DFT results

With r²SCAN+U, we obtain for the (10-11) surface of TbFeO3 (space group R-3) a surface energy of 1.14 J/m2.
With DFT (r2SCAN), we obtain for the (011) surface of BaCd2O3 (space group Immm) a surface energy of 0.80 J/m2.
With DFT (r2SCAN), we obtain for the (110) surface of AlMg₂AsN₄ (space group Pmn2₁) a surface energy of 1.60 J/m2.
Calculations on the (100) surface of TiSn4O10 (space group P-1) with DFT (r2SCAN) yield a surface energy of 1.34 J/m2.